DFT results

MgAg2Al2 [C2/m], at 3 GPa
functional: SCAN+rVV10
electronic density of states near the Fermi level (within about 0.2 eV): 0.248 states/eV per atom